formula, case, method, remark, ∫(ρ↑ − ρ↓) dV over the atom's Voronoi cell [electrons]
Si-I, "defect pair of selenium at a substitutional site and zinc at a substitutional site (Se_Si–Zn_Si), charge +1, spin 1/2, about Cs symmetry, nucleus: Si with 4 Si at 2.36 to 2.37 Å, 3.82 Å from the atom with the most spin, mean of 2 alike", PBEsol on HSE06 geometries, probably depends on the cell's size, 0.023